Computed values

Within ωB97M-V/SMD//B3LYP-D4, the aqueous cleavage of the Si-As bond of SiH2(OH)-AsH2 (a cluster model of arsenic-doped silicon) by water (3 further explicit waters, in pure water, direct path with no adduct) (remark: this method missed its lab check) is found to have an electronic energy of the entrance-channel complex relative to the separated-reactant asymptote of -27.1 kJ/mol, an electronic energy of the first transition state relative to the separated reactants (Si-O forms, Si-As breaks and H transfer) of 38.2 kJ/mol, a ΔE_elec of the intermediate (bond ruptured, new substituent on the central atom) relative to infinitely separated reactants of 11.5 kJ/mol, a relative electronic energy of TS2 (H transfer, separated reactants as zero) of 13.1 kJ/mol and an electronic energy of the exit-channel complex relative to the separated-reactant asymptote of -93.8 kJ/mol.

Within ωB97M-V/SMD//B3LYP-D4, the aqueous etching reaction in which HF acts with ethanoic acid to split the Si–N bond of Si(NHSiH3)3-NH2 (a model cluster for Si3N4) (3 further explicit waters, etchant at 1 mol/L, its parts already together, associative path) (remark: this method missed its lab check) is found to have an electronic energy of the entrance-channel complex relative to the separated-reactant asymptote of -75.4 kJ/mol, an electronic energy change from the separated reactants to the first transition state (forming the Si-F bond) of -67.1 kJ/mol, an electronic energy of INT (adduct) relative to infinitely separated reactants of -132.9 kJ/mol, an E_el(TS2, Si–N cleavage) − E_el(separated reactants) of -87.1 kJ/mol and an electronic energy of the exit-channel complex relative to the separated-reactant asymptote of -138.3 kJ/mol.

Within ωB97M-V/SMD//B3LYP-D4, the aqueous cleavage of the Hf-N bond of Hf(NH2)3-NHHf(NH2)3 (a cluster model of a nitrogen-rich nitride of Hf) by F⁻ (3 further explicit waters, etchant at 1 mol/L, a path on which the metal first binds the new group) (remark: this method missed its lab check; includes the metal's uptake of water; the metal may hold too few waters; forms with a further bridge, which can be much lower, were left out) is found to have an electronic energy of the entrance-channel complex relative to the separated-reactant asymptote of -382.2 kJ/mol, an electronic energy change from the separated reactants to the first transition state (forming the Hf-F bond) of -363.9 kJ/mol, an electronic energy ΔE of the intact-bond intermediate with a new non-aqua ligand on the metal, measured from the isolated reactants of -428.4 kJ/mol, an E_el(TS2, Hf–N cleavage) − E_el(separated reactants) of -383.8 kJ/mol and an electronic energy of the exit-channel complex relative to the separated-reactant asymptote of -402.0 kJ/mol.

Within ωB97M-V/SMD//B3LYP-D4, the aqueous cleavage of the Si-N bond of Si(NHSiH3)2F-NHSiH3 (a cluster model of silicon nitride) by HF with HCl (3 further explicit waters, etchant at 1 mol/L, its parts already together, associative path) (remark: this method missed its lab check) is found to have an electronic energy of the entrance-channel complex relative to the separated-reactant asymptote of -47.2 kJ/mol, an electronic energy change from the separated reactants to the first transition state (forming the Si-F bond) of -44.9 kJ/mol, an electronic energy of the first intermediate (adduct) relative to the separated reactants of -104.3 kJ/mol, a relative electronic energy of TS2 (H transfer, separated reactants as zero) of -95.7 kJ/mol, an electronic energy of the adduct intermediate IM2 with respect to the separated reactants of -114.7 kJ/mol and a relative electronic energy of TS3 (Si–O bond forming, separated reactants = 0) of -103.9 kJ/mol.

Within ωB97M-V/SMD//B3LYP-D4, the aqueous cleavage of the Ge-Si bond of Ge(OSiH3)3-SiH3 (a cluster model of SiGe under its native oxide) by OH⁻ (3 further explicit waters, etchant at 1 mol/L, associative path) (remark: this method missed its lab check) is found to have an electronic energy of the entrance-channel complex relative to the separated-reactant asymptote of -34.7 kJ/mol, a relative electronic energy of TS1 (Ge–O formation and H transfer, separated reactants set to zero) of -34.6 kJ/mol, an electronic energy of the first intermediate (adduct) relative to the separated reactants of -99.6 kJ/mol, an E_el(TS2, Ge–Si cleavage) − E_el(separated reactants) of 24.7 kJ/mol, an electronic energy of the second intermediate (bond cleaved, new group on the central atom) relative to the separated reactants of 23.0 kJ/mol and a TS3 electronic energy (H transfer, vs. free reactants) of 30.4 kJ/mol.

the rupture of the silicon–chlorine bond in Si(OSiH3)2(OH)-Cl (a molecular model of SiO2 with residual chlorine) by the HF2⁻ ion in aqueous medium (3 further explicit waters, etchant at 1 mol/L, direct path with no adduct) was studied in ωB97M-V/SMD//B3LYP-D4 (remark: this method missed its lab check), where its electronic energy of the entrance-channel complex relative to the separated-reactant asymptote equals -45.3 kJ/mol, its electronic energy of the transition state relative to the separated reactants (Si-F forms and Si-Cl breaks) equals -30.3 kJ/mol and its electronic energy of the exit-channel complex relative to the separated-reactant asymptote equals -123.9 kJ/mol.

Within ωB97M-V/SMD//B3LYP-D4, the reaction of H3PO4 with Sn(OH)3–OSn(OH)3 (model compound for SnO2) that cleaves the Sn–O linkage in aqueous solution (3 further explicit waters, etchant at 1 mol/L, a path on which the metal first binds the new group) (remark: this method missed its lab check; includes the metal's uptake of water; the metal may hold too few waters; forms with a further bridge, which can be much lower, were left out) is found to have an electronic energy of the entrance-channel complex relative to the separated-reactant asymptote of -133.9 kJ/mol, a relative electronic energy of TS1 (Sn–O formation and H transfer, separated reactants set to zero) of -119.0 kJ/mol, an electronic energy ΔE of intermediate 1 (bond unbroken, new ligand other than H₂O on the metal centre) with respect to the free reactants of -142.1 kJ/mol, an electronic energy of the second saddle point (2 H transferred) relative to the separated-reactant asymptote of -133.8 kJ/mol, an electronic energy ΔE of intermediate 2 measured from the isolated reactants, with the bond retained and a new non-aqua ligand on the metal of -191.9 kJ/mol and an electronic energy of the third transition state (Sn–O bond breaking) with respect to the separated reactants of -143.1 kJ/mol.

the aqueous cleavage of the Si-Si bond of SiH-Si across the dimer of a nine-atom cage cut from Si(100) and capped with H (a cluster model of silicon) by HF (3 further explicit waters, etchant at 1 mol/L, direct path with no adduct) was studied in ωB97M-V/SMD//B3LYP-D4 (remark: this method missed its lab check), where its electronic energy of the entrance-channel complex relative to the separated-reactant asymptote equals -22.6 kJ/mol, its ΔE_elec of the intermediate (bond ruptured, new substituent on the central atom) relative to infinitely separated reactants equals 43.5 kJ/mol, its relative electronic energy of TS2 (H transfer, separated reactants as zero) equals 48.3 kJ/mol and its electronic energy of the exit-channel complex relative to the separated-reactant asymptote equals -86.3 kJ/mol.